Calculated properties

With HSE06, we obtain for ferrielectric copper indium phosphorus sulfide a calculated min. direct gap of 2.66 eV and a calculated SOC-corrected band gap of 2.61 eV.